DFT results

compound, case, functional, remark, result
amorphous HfO2 with 6.7 OH per nm², "tetraisopropoxohafnium adsorbed on a full inhibitor layer of aniline (bound by aniline + OH* → C6H6N* + H2O; 4.2 per nm²), 1.19 nm² cell, gas at 10 Pa", transition-state theory on r2SCAN+rVV10, not checked against measurements; crowded by its periodic images; one patch of a glass that a learned potential made; with estimated vibrations, "lg θeq for molecular adsorption at 250 °C, with no reactions considered -6.8"
clean TiN(100) surface, "H2 adsorbed on a full inhibitor layer of butylamine (bound by BuNH2 → C4H10N* + ½ H2; 5.6 per nm²), 1.78 nm² cell", rev-vdW-DF2//r2SCAN+rVV10, r2SCAN+rVV10 missed its lab check on layers' densities and losses, "molecular adsorption energy, E(surface + molecule) − E(surface) − E(molecule) -0.05 eV"
OH-terminated amorphous SiO₂ (4.1 OH nm⁻²), "reaction O-H* + Ru(acac)3 → O-Ru(acac)2* + Hacac (Ru(acac)3 = tris(acetylacetonato)ruthenium) at a full inhibitor layer of (dimethylamino)trimethylsilane (bound by SiMe3(NMe2) + H* → SiC3H9* + C2H7N; 2.8 per nm²), less one molecule per cell,, 1.45 nm² cell, gas at 10 Pa", transition-state theory on r2SCAN+rVV10, "not checked against measurements; from a constrained structure, not a true saddle; one patch of a glass that a learned potential made; the slab has a lower form; the top may be a constrained point on the way into the layer; with estimated vibrations", log10 γ (γ = reaction probability per collision) at 250 °C -17.0